Computed values

Formula & Symmetry & Functional & Remark & Heat of formation [eV atom⁻¹] \\
\hline
ordered Hf$_{0.5}$Ti$_{0.5}$ZrCoSi$_{2}$ & C222 & HSE06 hybrid DFT & - & -0.6 \\
Ca3Cu2O5 & Immm & WC & doubtful: it includes the strain energy of another functional's geometry & -2.2 \\
IrCoRhAl4 & Amm2 & DFT (PBEsol) & - & -0.7 \\
Li$_{3}$YAs$_{2}$ & P-3m1 & HSE06 hybrid DFT & - & -1.2 \\
FeNi$_{2}$ & I4/mmm & r2SCAN+rVV10 & doubtful: it includes the strain energy of another functional's geometry & -0.1 \\
Pd$_{4}$Ni$_{5}$ & I4/mmm & PET-OMat-S (machine-learned potential) & - & 0.0 \\
Ca2LaYAl4Si4 & C2/m & BEEF-vdW & doubtful: it includes the strain energy of another functional's geometry & -0.5 \\
Mn3FePdNi5 & Pmm2 & SevenNet-l3i5 (machine-learned potential) & doubtful: it relaxed to a cell whose proportions differ from the given one's by over 8% & -0.1 \\
Mg$_{2}$GaAl$_{2}$ & P2/m & PET-MAD-S 1.6 (machine-learned potential) & doubtful & 0.0 \\
ordered Cd$_{0.6}$Hg$_{0.4}$S$_{0.2}$Te$_{0.8}$ & R3m & DFT (PBEsol) & - & -0.3 \\
TaTe$_{3}$ & P2$_{1}$/m & optB86b-vdW & doubtful: it includes the strain energy of another functional's geometry & -0.3 \\
BiSb$_{3}$Si$_{6}$S$_{18}$ & P3 & HSE06 hybrid DFT & - & -0.4 \\
ordered Hf$_{0.25}$Zr$_{0.75}$S$_{2}$ & P2/m & rVV10 & - & -1.7 \\
Y2GeCl2 & P-3m1 & r2SCAN+D3(BJ) & - & -2.0 \\
CdBiAsO5 & P-1 & LAK & doubtful: it includes the strain energy of another functional's geometry & -1.6 \\
IrNiSi & F-43m & r2SCAN+rVV10 & - & -0.6 \\
Rh$_{6}$CuAl$_{5}$ & Cmmm & DFT (PBEsol) & - & -0.9 \\
Sc$_{4}$GaC$_{2}$Sb & P-6m2 & DFT-LDA & doubtful: it includes the strain energy of another functional's geometry & -0.7 \\
TiNiAl$_{6}$ & C2 & HSE06 hybrid DFT & - & -0.3 \\
Ti$_{2}$WC$_{2}$ & R3m & HSE06 hybrid DFT & - & -0.8 \\
Y6BiSb2O6 & Fmmm & MS0 & doubtful: it includes the strain energy of another functional's geometry & -2.9 \\
GaAl$_{2}$P$_{2}$As & I-4m2 & HSE06 hybrid DFT & doubtful: it includes the strain energy of another functional's geometry & -0.6 \\
VWIr$_{2}$ & Imma & r2SCAN meta-GGA & - & -0.4 \\
LaY3Si4 & Cm & r2SCAN+rVV10 & doubtful: it includes the strain energy of another functional's geometry & -0.9 \\